DFT results

* Ga6P4AsSb (P3m1), neutral As on the P site (As_P) (site 3 of 4), 36 atoms per supercell, pure elements as reference: GGA-PBEsol ΔEf 0.14 eV
* intermetallic Ti2Ni9Zn (P4/mmm), neutral Ni on the Ti site (Ni_Ti), 48 atoms per supercell, pure elements as reference: GGA-PBEsol ΔEf 2.58 eV